| Formula | Symmetry | Case | Functional | Result |
|---|---|---|---|---|
| RuThSi₃ | I4mm, tetragonal | Va_Si× (5-fold site), 25 atoms/cell | r²SCAN+SOC | density of states N(E) averaged over approximately EF ± 0.4 eV 0.332 states/eV per atom |
| W₄VTiN₆ | Pm, monoclinic | C_N (site 4 of 6), substituted fraction x = 1/12 | LDA | density of states N(E) averaged over approximately EF ± 0.4 eV 0.387 states/eV per atom |
| Pt₄CaP₂ | P4₂/mnm, tetragonal | Va_Pt×, 28 atoms/cell | HISS | density of states N(E) averaged over approximately EF ± 0.4 eV 0.333 states/eV per atom |
| VNi5 | Cmmm | neutral Ni vacancy (site 2 of 3), 36-atom cell | r²SCAN | density of states N(E) averaged over approximately EF ± 0.4 eV 1.071 states/eV per atom |
| FeCoP4 | P2/m | neutral Co vacancy, 24-atom cell | GGA-PBEsol | density of states N(E) averaged over approximately EF ± 0.4 eV 0.384 states/eV per atom; total spin moment per cell 0.000 Bohr magnetons; highest spin magnetic moment among all atomic sites 0.000 Bohr magnetons |
| AlRuZr | P31m, trigonal | Va_Zr×, 27 atoms/cell | HSE06 | density of states N(E) averaged over approximately EF ± 0.4 eV 0.499 states/eV per atom |
| AuPd₃Ca | Imma, orthorhombic | Va_Pd× (next to 2 Au, 1 Ca and 6 Pd), 30 atoms/cell | r²SCAN | density of states N(E) averaged over approximately EF ± 0.4 eV 0.500 states/eV per atom |
| Sn₂Ga₃PtY₃ | P31m, trigonal | Cᵢ×, 27 atoms/cell | MS-PBEl | density of states N(E) averaged over approximately EF ± 0.4 eV 0.407 states/eV per atom |
| AgZr₂Sc₂ | I4/mmm, tetragonal | Sc_Zr×, 25 atoms/cell | r²SCAN+D3(BJ)-ATM | density of states N(E) averaged over approximately EF ± 0.4 eV 1.173 states/eV per atom |
| Ba2PdAu3Zn4 | P-4m2 | Ga substituting for Au (4-fold site), 1 in 12 | HSE06 | density of states N(E) averaged over approximately EF ± 0.4 eV 0.407 states/eV per atom |
| Sr2Ti2O5 | P4/mmm | neutral Sr interstitial, 36-atom cell | r²SCAN | density of states N(E) averaged over approximately EF ± 0.4 eV 0.349 states/eV per atom |
| CuSc₄C₂Sb | P6̄m2, hexagonal | In_Sb, substituted fraction x = 1/4 | GGA-PBEsol | density of states N(E) averaged over approximately EF ± 0.4 eV 0.491 states/eV per atom |
| Sn₃Ta₂SSe₉ | P3m1, trigonal | Va_Se× (site 2 of 9), 45 atoms/cell | TASK | density of states N(E) averaged over approximately EF ± 0.4 eV 0.250 states/eV per atom |
| cubic perovskite strontium ferrate(IV) | - | - | GGA-PBEsol | density of states N(E) averaged over approximately EF ± 0.4 eV 0.240 states/eV per atom; spin polarisation of the electronic states near the Fermi level -33.45 %; G_VRH 103.5 GPa; isotropic Young's modulus in the Voigt–Reuss–Hill (VRH) scheme 257.7 GPa; c11 288.7 GPa; c12 107.5 GPa |
| Al₆CoGe₂ | P31m, trigonal | - | LDA | density of states N(E) averaged over approximately EF ± 0.4 eV 0.295 states/eV per atom |
| AlPdCaSi₂ | I4̄m2, tetragonal | Ga_Si, substituted fraction x = 1/18 | TM | density of states N(E) averaged over approximately EF ± 0.4 eV 0.216 states/eV per atom |